wurtzite AlN (0001) slab model (space group P63mc, 6 cation layers, no substrate), 2×2 supercell, 1 NH$_2$⁻ adsorbed on the positive surface and as many H⁺ on the negative surface per 33 Å² cell; r²SCAN+rVV10 (remark: not checked against measurements; without spin, though a triplet is lower in r2SCAN+rVV10; it may have no barrier to the lower form; only metastable); polar displacement in the middle of the film as a fraction of the bulk value, along the bulk displacement direction: 82 %; magnitude of the lateral cation–anion polar displacement at the film's mid-thickness: 0.000 Å; mid-film polar displacement δ$_z$ (cations relative to anions, z toward the positive face): 0.480 Å
free-standing (011) slab of polar orthorhombic (Pca21) ZrO$_2$ with 8 cation layers, polar axis along c, under -3% biaxial strain, clean surfaces; r²SCAN+rVV10 (remark: not checked against measurements; it may have no barrier to the lower form; only metastable); polar displacement in the middle of the film as a fraction of the bulk value, along the bulk displacement direction: 64 %; magnitude of the lateral cation–anion polar displacement at the film's mid-thickness: 0.217 Å; mid-film polar displacement δ$_z$ (cations relative to anions, z toward the positive face): 0.080 Å